Simulation summary

NiAs-type ScTe, (11-20) facet, 14.1 Å thick film | r2SCAN meta-GGA | DOS within ~0.2 eV of EF: 0.740 states/eV per atom
HfNb2B4 (Immm) | r2SCAN+SOC | DOS within ~0.2 eV of EF: 0.144 states/eV per atom
Pt2Au, (0001) thin film, ~14 Å thick ({111} of the parent cubic lattice) | HLE17 | DOS within ~0.2 eV of EF: 0.880 states/eV per atom
ScHfP2 (R-3m), (10-10) facet, 6.4 Å thick film | HSE06 hybrid DFT | DOS within ~0.2 eV of EF: 0.471 states/eV per atom
Co2AlSi (Fm-3m), (110) facet, 7.9 Å thick film | BEEF-vdW | DOS within ~0.2 eV of EF: 0.536 states/eV per atom | highest spin moment of any atom: 0.000 Bohr magnetons
Pd3Ge (Pnma), (010) facet, 3.9 Å thick film | DFT (PBEsol) | DOS within ~0.2 eV of EF: 0.506 states/eV per atom
CrFeCo2 (I-4m2) | DFT (PBEsol) (remark: doubtful) | DOS within ~0.2 eV of EF: 1.120 states/eV per atom | average Fermi velocity: 2.561 10⁵ m/s | spin polarization ratio near the Fermi energy: -24.73 % | G_VRH: 137.2 GPa | VRH-averaged elastic modulus E: 336.9 GPa | C11: 333.3 GPa
Ru3Co2Ni (P3m1), (11-20) facet, 3.9 Å thick film | DFT-LDA | DOS within ~0.2 eV of EF: 1.463 states/eV per atom | spin polarization ratio near the Fermi energy: -23.14 % | highest spin moment of any atom: 1.875 Bohr magnetons
CoWP2 (P63/mmc), (11-20) facet, 6.5 Å thick film | r2SCAN meta-GGA (remark: doubtful) | DOS within ~0.2 eV of EF: 0.674 states/eV per atom
HfTiNbN3 (P3m1), (11-20) surface, 7.7 Å film | HSEsol+SOC | DOS within ~0.2 eV of EF: 0.283 states/eV per atom
Fe2Co (I4/mmm), (110) facet, 9.9 Å thick film | HSE12s (remark: doubtful: the cells may be in different spin or electronic states, so their differences needn't come from the stated change) | DOS within ~0.2 eV of EF: 0.272 states/eV per atom | spin polarization ratio near the Fermi energy: -5.18 % | highest spin moment of any atom: 3.372 Bohr magnetons
TmFe2Si2 (I4/mmm) | r2SCAN meta-GGA | DOS within ~0.2 eV of EF: 1.350 states/eV per atom | spin polarization ratio near the Fermi energy: -71.98 % | highest spin moment of any atom: 1.724 Bohr magnetons